Calculated properties

Calculations on the tin-containing Σ = 3 (111)[1-10] symmetrical tilt (coherent twin) boundary in face-centred cubic Rh (solute in place of Rh, solute density per area 5.33 nm⁻²) with r2SCAN (remark: the solute's site lies off the boundary plane) yield a minimum Sn–Rh separation of 2.69 Å, a QTAIM (Bader) atomic charge of the Sn solute of 0.90 e and a dilation normal to the GB plane relative to the clean GB of 0.16 Å.